crystal  theory  result
(NH)_Se in free-standing monolayer 2H-WSe2  rev-vdW-DF2  most stable charge with Fermi level in mid gap 0.00 e
pair of chlorine atoms replacing neighboring sulfur atoms on opposite faces of a free-standing 2H-phase MoS2 monolayer  HSE06  most stable charge with Fermi level in mid gap 1 e; highest stable charge 2 e; lowest stable charge 0.00 e
substitutional Te on the S site in freestanding 2H-WS2 monolayer  HSE06  most stable charge with Fermi level in mid gap 0.00 e; only stable charge 0.00 e
Sn atom occupying the N lattice site of a freestanding h-BN single layer  HSE06  most stable charge with Fermi level in mid gap 0.00 e; highest stable charge 1 e; lowest stable charge -1 e